Calculated properties

SnSi2 [Imm2] | DFT (r2SCAN) | volume: 25 Å³ per atom
rhombohedral TmFe₆Co₆C₆ [#166] | DFT (PBE) | volume: 9 Å³ per atom